substitutional N on the O site in amorphous Ga-Zn-O (Ga:Zn = 1:1) (where the host O had one 1.83 Å bond to Ga and three bonds to Zn of 1.97, 2.07 and 2.31 Å) was studied in DD-PBE0 (remark: a learned potential made the glass; not checked against measurements, and a related check on crystals missed; one site in one model), where its (1+/1-) defect level below the bottom of the conduction band equals 1.85 eV and its (1+/1-) defect level above the top of the valence band equals 2.27 eV.